Computed values

## orthorhombic GaInBa2O5 [Imma]
r2SCAN meta-GGA results
stiffness coefficient c44: 48.7 GPa
stiffness coefficient c55: 54.1 GPa
stiffness coefficient c66: 52.2 GPa

## Y2SiO4(CO3) [P-1]
r2SCAN meta-GGA results
stiffness coefficient c44: 44.9 GPa
stiffness coefficient c55: 74.1 GPa
stiffness coefficient c66: 54.5 GPa
stiffness coefficient c14: 3.7 GPa
stiffness coefficient c15: 2.0 GPa
stiffness coefficient c16: -3.6 GPa

## monoclinic AuAgBa2 [P2_1/m]
r2SCAN meta-GGA results
stiffness coefficient c44: 14.8 GPa
stiffness coefficient c55: 12.8 GPa
stiffness coefficient c66: 14.7 GPa
stiffness coefficient c15: -1.1 GPa
stiffness coefficient c25: 0.6 GPa
stiffness coefficient c35: 1.4 GPa

## hexagonal Rb2GeSi3O9 [P6_3/m]
r2SCAN meta-GGA results
stiffness coefficient c11: 169 GPa
stiffness coefficient c12: 32.4 GPa
stiffness coefficient c13: 57.3 GPa
stiffness coefficient c33: 237 GPa
stiffness coefficient c44: 50.2 GPa

## Ca2YTe3 [Immm]
r²SCAN+rVV10 results
stiffness coefficient c44: 20.7 GPa
stiffness coefficient c55: 54.8 GPa
stiffness coefficient c66: 20.8 GPa

## monoclinic Rh2La2Ge [C2/c]
r2SCAN meta-GGA results
stiffness coefficient c44: 21.9 GPa
stiffness coefficient c55: 28.2 GPa
stiffness coefficient c66: 34.1 GPa
stiffness coefficient c15: -6.3 GPa
stiffness coefficient c25: 12.4 GPa
stiffness coefficient c35: -3.1 GPa

## orthorhombic PtCaSr2 [Pnma]
r2SCAN meta-GGA results
stiffness coefficient c11: 55.8 GPa
stiffness coefficient c12: 19.8 GPa
stiffness coefficient c13: 21.0 GPa
stiffness coefficient c22: 35.5 GPa
stiffness coefficient c23: 12.1 GPa
stiffness coefficient c33: 47.6 GPa

## cubic Co4Cu3CaO12 [Im-3]
r²SCAN+U results
stiffness coefficient c11: 380 GPa
stiffness coefficient c12: 131 GPa
stiffness coefficient c44: 115 GPa

## monoclinic CoCaTeO6 [Cc]
r²SCAN+U results
stiffness coefficient c44: 49.6 GPa
stiffness coefficient c55: 48.6 GPa
stiffness coefficient c66: 80.2 GPa
stiffness coefficient c15: -14.6 GPa
stiffness coefficient c25: 14.2 GPa
stiffness coefficient c35: 0.7 GPa

## monoclinic RhSF [P2_1/c]
r2SCAN meta-GGA results
stiffness coefficient c11: 167 GPa
stiffness coefficient c12: 109 GPa
stiffness coefficient c13: 108 GPa
stiffness coefficient c22: 150 GPa
stiffness coefficient c23: 93.3 GPa
stiffness coefficient c33: 172 GPa

## monoclinic Zn5Cu [Cm]
r2SCAN meta-GGA results
stiffness coefficient c46: -7.6 GPa

## monoclinic InBaF5 [C2/c]
r2SCAN meta-GGA results
stiffness coefficient c44: 24.2 GPa
stiffness coefficient c55: 37.7 GPa
stiffness coefficient c66: 9.7 GPa
stiffness coefficient c15: 40.0 GPa
stiffness coefficient c25: -15.2 GPa
stiffness coefficient c35: -19.0 GPa

## hexagonal InNiLa3S7 [P6_3]
r2SCAN meta-GGA results
stiffness coefficient c11: 95.9 GPa
stiffness coefficient c12: 30.8 GPa
stiffness coefficient c13: 42.3 GPa
stiffness coefficient c33: 79.1 GPa
stiffness coefficient c44: 28.5 GPa

## trigonal ZnAgYF6 [P-31c]
r2SCAN meta-GGA results
stiffness coefficient c11: 104 GPa
stiffness coefficient c12: 70.8 GPa
stiffness coefficient c13: 37.5 GPa
stiffness coefficient c33: 37.4 GPa
stiffness coefficient c44: 11.8 GPa
stiffness coefficient c15: 4.0 GPa

## hexagonal PtBaTe [P-6m2]
r²SCAN+rVV10 results
stiffness coefficient c11: 131 GPa
stiffness coefficient c12: 79.0 GPa
stiffness coefficient c13: 31.5 GPa
stiffness coefficient c33: 85.9 GPa
stiffness coefficient c44: 29.7 GPa

## trigonal La3N2Se [P-3m1]
r2SCAN meta-GGA results
stiffness coefficient c11: 169 GPa
stiffness coefficient c12: 71.8 GPa
stiffness coefficient c13: 70.5 GPa
stiffness coefficient c33: 181 GPa
stiffness coefficient c44: 62.6 GPa
stiffness coefficient c14: 8.7 GPa

## orthorhombic Cu5CaGe2 [Immm]
r2SCAN meta-GGA results
stiffness coefficient c11: 134 GPa
stiffness coefficient c12: 63.3 GPa
stiffness coefficient c13: 71.8 GPa
stiffness coefficient c22: 202 GPa
stiffness coefficient c23: 69.5 GPa
stiffness coefficient c33: 166 GPa

## PdAu5Zn4 [P4/mmm]
r2SCAN meta-GGA results
remark: elastically unstable
stiffness coefficient c11: 139 GPa
stiffness coefficient c12: 142 GPa
stiffness coefficient c13: 142 GPa
stiffness coefficient c33: 149 GPa
stiffness coefficient c44: 55.3 GPa
stiffness coefficient c66: 57.2 GPa

## NiIr3 [Pmmm]
r2SCAN meta-GGA results
stiffness coefficient c44: 202 GPa
stiffness coefficient c55: 124 GPa
stiffness coefficient c66: 252 GPa

## monoclinic CrPS4 [C2/m]
r²SCAN+rVV10 results
stiffness coefficient c44: 7.7 GPa
stiffness coefficient c55: 13.4 GPa
stiffness coefficient c66: 53.2 GPa
stiffness coefficient c15: 2.1 GPa
stiffness coefficient c25: 4.5 GPa
stiffness coefficient c35: -2.2 GPa

## tetragonal In3ZrLa12 [P4/mmm]
r2SCAN meta-GGA results
stiffness coefficient c11: 55.3 GPa
stiffness coefficient c12: 24.6 GPa
stiffness coefficient c13: 25.9 GPa
stiffness coefficient c33: 57.8 GPa
stiffness coefficient c44: 21.7 GPa
stiffness coefficient c66: 27.0 GPa

## Sr2CaWN4 [Pmn21]
r2SCAN meta-GGA results
remark: elastically unstable
stiffness coefficient c11: 114 GPa
stiffness coefficient c12: 77.3 GPa
stiffness coefficient c13: 61.4 GPa
stiffness coefficient c22: 129 GPa
stiffness coefficient c23: 75.2 GPa
stiffness coefficient c33: 80.8 GPa

## BiZnIn2O6 [R3]
r2SCAN meta-GGA results
stiffness coefficient c15: -9.1 GPa

## orthorhombic ZnErRbTe3 [Cmcm]
r²SCAN+rVV10 results
stiffness coefficient c44: 4.8 GPa
stiffness coefficient c55: 20.2 GPa
stiffness coefficient c66: 17.2 GPa

## orthorhombic Pt6NiMg5 [Immm]
r2SCAN meta-GGA results
stiffness coefficient c11: 224 GPa
stiffness coefficient c12: 131 GPa
stiffness coefficient c13: 99.1 GPa
stiffness coefficient c22: 179 GPa
stiffness coefficient c23: 127 GPa
stiffness coefficient c33: 224 GPa

## tetragonal In2Ag7Mg3 [I4/mmm]
r2SCAN meta-GGA results
stiffness coefficient c11: 144 GPa
stiffness coefficient c12: 24.9 GPa
stiffness coefficient c13: 76.5 GPa
stiffness coefficient c33: 93.7 GPa
stiffness coefficient c44: 52.5 GPa
stiffness coefficient c66: 3.1 GPa

## monoclinic SrCu(OH)4·H2O [P2/c]
r2SCAN meta-GGA results
stiffness coefficient c11: 64.3 GPa
stiffness coefficient c12: 21.7 GPa
stiffness coefficient c13: 20.3 GPa
stiffness coefficient c22: 93.3 GPa
stiffness coefficient c23: 41.4 GPa
stiffness coefficient c33: 68.0 GPa

## monoclinic LiK2BP2O8 [P2_1/c]
r2SCAN meta-GGA results
stiffness coefficient c44: 43.8 GPa
stiffness coefficient c55: 33.1 GPa
stiffness coefficient c66: 28.0 GPa
stiffness coefficient c15: -7.3 GPa
stiffness coefficient c25: -16.5 GPa
stiffness coefficient c35: -2.0 GPa

## orthorhombic Pd6MoTi [Pmm2]
r2SCAN meta-GGA results
stiffness coefficient c44: 70.3 GPa
stiffness coefficient c55: 63.4 GPa
stiffness coefficient c66: 35.6 GPa

## orthorhombic Al5ZnIr6 [Cmmm]
r2SCAN meta-GGA results
stiffness coefficient c11: 437 GPa
stiffness coefficient c12: 150 GPa
stiffness coefficient c13: 162 GPa
stiffness coefficient c22: 437 GPa
stiffness coefficient c23: 161 GPa
stiffness coefficient c33: 427 GPa

## monoclinic Zn2Ir3Ti2 [C2/m]
r2SCAN meta-GGA results
stiffness coefficient c44: 62.4 GPa
stiffness coefficient c55: 55.2 GPa
stiffness coefficient c66: 69.9 GPa
stiffness coefficient c15: 41.2 GPa
stiffness coefficient c25: 30.1 GPa
stiffness coefficient c35: 42.2 GPa

## orthorhombic PtRb2BrCl3 [Amm2]
r²SCAN+rVV10 results
stiffness coefficient c44: 11.2 GPa
stiffness coefficient c55: 10.5 GPa
stiffness coefficient c66: 10.1 GPa